* Cd2 Mg1 O4 Zn1 [#47], at p = 3 GPa: DFT (r2SCAN) volume 11 Å³/atom
* ordered CoGe$_{0.5}$Si$_{0.5}$ [#123]: DFT (PBEsol) net moment 0.2 μB/atom